DFT results

formula & case & method & remark & result \\
\hline
Ca on Ga's site with added H near the interface of Al2O3 on GaN(0001) & 3.3 Å into the GaN from interface 1, the Ga face, (0001), of GaN against Al2O3 & HISS & one site in one model; its depth differs with its charge; not checked against measurements & binding energy of H relative to a free H atom (positive if bound), charge state 0 before and after binding 4.08 eV; energy released on binding a free H atom with the Fermi level in the middle of the GaN band gap 3.16 eV; energy gain on capture of a neutral H atom from vacuum (Fermi level at the GaN conduction-band minimum, positive if exothermic) 1.13 eV \\
N_Si associated with H near the interface between SiO2 and Si(001), model 3 & 7.3 Å from interface 1 on the Si side & r2SCAN & one site in one model; not checked against measurements & binding energy of H relative to a free H atom (positive if bound), charge state +1 before and after binding 2.37 eV \\
nitrogen on the oxygen site with added hydrogen near the interface of a-SiO2 on a-InGaZnO4 & within non-crystalline InGaZnO4, 6.5 Å from interface no. 1 & r2SCAN & one site in one model; the passivant doesn't stay bonded at the defect; includes a wider rearrangement of the stack; an unsure charge correction; not checked against measurements & binding energy of H relative to a free H atom (positive if bound), charge state +2 before and after binding 3.19 eV \\